Simulation summary

1. Se$_{4}$Y$_{2}$Zn (No. 227), N$_{\mathrm{Se}}$: r²SCAN+rVV10 with HSE06 band edges (1+/1−) CTL above the VBM 0.20 eV, (1+/1−) CTL below the CBM 0.86 eV
2. germanium-I, Si$_{\mathrm{Ge}}$–V$_{\mathrm{Ge}}$ center: HSE (remark: Si_Ge–v_Ge(-4) is lower with its parts further apart; at or just beyond a band edge in HSE06) (3−/4−) CTL above the VBM 0.76 eV, (3−/4−) CTL below the CBM -0.01 eV
3. MgSe$_{2}$Zn (No. 8), Al$_{\mathrm{Mg}}$, Wyckoff position 2a (0.25, 0, 0.74): r²SCAN+rVV10 with HSE06 band edges (1+/0) CTL above the VBM 2.96 eV, (1+/0) CTL below the CBM 0.04 eV
4. RhF$_{3}$ (rhodium trifluoride) (No. 167), O$_{\mathrm{F}}$: DD-RSH-CAM (0/1−) CTL above the VBM 4.12 eV, (0/1−) CTL below the CBM 0.89 eV
5. monoclinic silver antimony sulfide (No. 15), Ag$_{\mathrm{i}}$: r²SCAN with HSE06 band edges (1+/1−) CTL above the VBM 1.47 eV, (1+/1−) CTL below the CBM 0.65 eV
6. CuGaTeS (Cc), Ga on Cu's site: r²SCAN with HSE06 band edges (remark: further charges may be stable) (2+/0) CTL above the VBM 0.96 eV, (2+/0) CTL below the CBM 0.67 eV
7. HoAsO4 (I41/amd), N on O's site: HSE (remark: 4f levels left out) (0/1−) CTL above the VBM 2.93 eV, (0/1−) CTL below the CBM 3.14 eV
8. MgSiSr (No. 62), La$_{\mathrm{Sr}}$: HSE (1+/0) CTL above the VBM 0.35 eV, (1+/0) CTL below the CBM 0.00 eV